1. HfGeO4 (space group Pnc2): LAK computed band gap 3.94 eV
2. monoclinic Ge₈SSe₇ (space group Pm), -3% (001) biaxial strain: HSE06@PBE (remark: doubtful: the step to a band edge, which was taken from another method's bands, may not hold here) computed band gap 0.43 eV